We ran optB88-vdW on RhV [P4/mmm, #123] and found that its mean density of states in a window of roughly ±0.2 eV centred on EF is 1.077 states/eV per atom and its mean Fermi speed is 4.468 10⁵ m/s.
When InGa4AlP6 [Pmm2] is calculated with r2SCAN, the theoretical band-gap energy is 1.78 eV.
When Au2CuSb [P4/mmm] is calculated with r2SCAN, the cell volume per atom is 18.3 Å^3/atom.
When ordered CdSn0.5Ge0.5P2 [P1, #1] is calculated with PET-OMat-S+D3(BJ) (machine-learned potential), the formation energy is -0.03 eV atom⁻¹.
When Ni5PdFeMn [Amm2, #38] is calculated with MACE-MPA-0 (machine-learned potential), the formation energy is -0.10 eV atom⁻¹.
We ran GLLB-SC on NiAs-type BaO [P6_3/mmc, #194] (under 4 GPa pressure) (remark: doubtful) and found that its direction-averaged hole mass mh (harmonic mean) is 1.031 m_e.
We ran PBEsol on Hf4MgN5 [I4/m, #87] (under uniaxial strain of +1.5% in the [001] direction, other dimensions fixed) and found that its mean density of states in a window of roughly ±0.2 eV centred on EF is 0.212 states/eV per atom, its strain energy Es is 4.338 meV atom⁻¹ and its stress along the uniaxial loading direction (positive for tension) is 8.280 GPa.
We ran PBEsol+DMFT on MgLaPd4In2 [R-3m] and found that its largest persistent d-electron local moment in the paramagnet is 0.012 μ_B, its largest instantaneous d-shell moment m_inst is 0.664 μ_B and its quasiparticle mass renormalisation is 1.007.
When HfZr3N4 [C2/m] (-1.5% uniaxial strain along [100]) is calculated with SevenNet-l3i5 (machine-learned potential), the cell volume per atom is 12.1 Å^3/atom.
When CuCoIrTi [Pmmm, #47] is calculated with MACE-MPA-0 (machine-learned potential) (remark: without LO-TO splitting), the highest optical phonon frequency at Γ is 260 cm-1.
We ran r2SCAN on Al2Co8TiW [P3m1, #156] and found that its theoretical band-gap energy is 0.00 eV.
When W4TaZrV2Si4 [Amm2, #38] is calculated with PBEsol, the frequency of the lowest Γ-point optical mode (negative values denote imaginary frequencies) is 85.69 cm-1.
When GeF4 [C2/c, #15] ((010)-plane biaxial strain: +3%) is calculated with HSE06+D3, the electron band mass is 0.74 m_e.
We ran MACE-MPA-0 (machine-learned potential) on ordered Mg0.5Cd0.5CuTe2 [I-4m2, #119] (remark: without LO-TO splitting) and found that its highest optical phonon frequency at Γ is 183 cm-1.
When WYO4 [I4_1/a, #88] (under 12 GPa pressure) is calculated with rMS-RPBEl, the mean density of states in a window of roughly ±0.4 eV centred on EF is 0.611 states/eV per atom.
We ran PBEsol on ordered PbMgS0.5Se1.5 [P4mm, #99] and found that its direction-averaged hole mass mh (harmonic mean) is 0.325 m_e.
Experimentally, XeF2 (solid, I4/mmm) has a formation enthalpy of -163 kJ/mol (298 K). We ran r2SCAN+D3(BJ) on XeF2 [Fm-3m] (remark: doubtful: a missing or small moment may come from starting with too little spin, or none) and found that its formation energy is 0.28 eV atom⁻¹.
When Ga2Hf6B [P4/mmm, #123] is calculated with PBEsol, the reflectance R at λ = 589 nm is 50.21 %, the optical constant n at 589 nm is 3.895, the Im(ñ) at 589 nm is 2.707, the optical constant n at 193 nm is 1.339 and the Im(ñ) at 193 nm is 2.176.
When PbHg6Te7 [R3m] is calculated with PBEsol, the formation energy is -0.11 eV atom⁻¹.
When Ge2S3H2 [R-3, #148] is calculated with evGW@r2SCAN, the theoretical min. direct gap is 5.346 eV.
When SnAg2BaSi [I4mm, #107] is calculated with r2SCAN-L, the theoretical band-gap energy is 0.00 eV.
We ran PBE+U on V2YKO7 [P4/mmm, #123] and found that its cell volume per atom is 13.2 Å^3/atom.
We ran WC on AuSrO2 [C2/m, #12] (under uniaxial strain of -1% in the [010] direction) and found that its cell volume per atom is 15.5 Å^3/atom.
When Li7Au2 [P-31m] is calculated with MACE-MPA-0 (machine-learned potential), the cell volume per atom is 17.2 Å^3/atom.